Calculated properties

Within r²SCAN+rVV10, MeCHO adsorbed on Co(0001), with a full layer of H in fcc hollows (coverage 1.19 per nm², intact) (remark: at best metastable, as a reacted form is lower in r2SCAN+rVV10) is found to have a smallest interatomic distance between non-bonded adsorbate O and surface Co atoms of 3.45 Å, a maximum adsorption-induced C–O bond length change of 0.004 Å, a largest adsorption-induced change in C-C bond length of -0.002 Å and a maximum adsorption-induced C–H bond length change of 0.002 Å.
Within ωB97M(2)//PBE0-D3(BJ), the gas-phase reaction Ti(NMe2)3(SH) → Ti(NMe2)3 + SH (remark: not checked against measurements) is found to have a BDE at 298 K of 370.5 kJ mol⁻¹.
MoCl5 adsorbed on a full inhibitor layer of 1,3-dimethylimidazol-2-ylidene (bound by IMe → C5H7N2* + ½ H2; 2.6 per nm²), less one molecule per cell, on clean (110) surface of molybdenum (1.54 nm² cell) was studied in transition-state theory on r²SCAN+rVV10 (remark: not checked against measurements; with estimated vibrations), where its activation energy of non-dissociative desorption at 400 °C (Arrhenius) equals 5.65 eV, its log10(A_des / s⁻¹) for molecular desorption at 400 °C equals 18.1, its log10 k_des (k_des in s⁻¹) for desorption of the intact molecule at 250 °C equals -36.4, its log10 k_des (k_des in s⁻¹) for desorption of the intact molecule at 400 °C equals -24.2 and its log10 k_des (k_des in s⁻¹) for desorption of the intact molecule at 550 °C equals -16.5.
Within r²SCAN+rVV10//rev-vdW-DF2, IrCl(CO) adsorbed on Ir(111) (remark: the same calculation in rev-vdW-DF2 missed its lab check) is found to have a formation energy w.r.t. Ir(s) + CH4(g) + H2O(g) + HCl(g) + H2(g) of 0.87 eV.